Compound  Space group  Case  Theory  Result
trigonal PbBaBO3Br  P3, No. 143  biaxial ε_∥ = -2.4%, (0001) plane  DFT (r2SCAN)  volume 22.7 Å³ per atom
trigonal Cr2MoVN4 (chromium molybdenum vanadium nitride)  P3m1, No. 156  -  DFT (LDA)  density of states within about 0.2 eV of the Fermi level 0.566 states/eV per atom